Computed values

[rev-vdW-DF2] the reaction CCCC* → 2 C2* on Sc/Si-terminated ScSi(010) (axes c < a < b): breaking C–C bond length in the transition state = 1.92 angstrom, absolute value of the transition-state imaginary frequency, frozen slab = 404 cm^-1, net Bader charge of the adsorbate at the transition state = -3.73 e, zero-point energy correction to the forward activation energy = -0.08 eV
[rev-vdW-DF2] CCHCHC* dissociation into CHCHC* and C* on Rh(100): breaking C–C bond length in the transition state = 1.78 angstrom, absolute value of the transition-state imaginary frequency, frozen slab = 279 cm^-1, net Bader charge of the adsorbate at the transition state = -0.79 e, zero-point energy correction to the forward activation energy = -0.06 eV
[rev-vdW-DF2] the reaction CHCHCHCHC* → CHCHC* + C2H2* on Si-terminated HfSi(210) (axes b < c < a) (remark: a much lower path may exist): breaking C–C bond length in the transition state = 1.87 angstrom, absolute value of the transition-state imaginary frequency, frozen slab = 258 cm^-1, net Bader charge of the adsorbate at the transition state = -3.44 e, zero-point energy correction to the forward activation energy = -0.08 eV
[rev-vdW-DF2] splitting of CHCHCCCH* into C2H2* + CHCC* on the mixed cobalt/silicon-terminated CoSi2(110) surface: breaking C–C bond length in the transition state = 2.20 angstrom, absolute value of the transition-state imaginary frequency, frozen slab = 68 cm^-1, net Bader charge of the adsorbate at the transition state = -3.08 e, zero-point energy correction to the forward activation energy = -0.09 eV
[rev-vdW-DF2] the reaction CCHCHCC* → CCHCHC* + C* on Ir(100): breaking C–C bond length in the transition state = 1.87 angstrom, absolute value of the transition-state imaginary frequency, frozen slab = 453 cm^-1, net Bader charge of the adsorbate at the transition state = -1.05 e, zero-point energy correction to the forward activation energy = -0.10 eV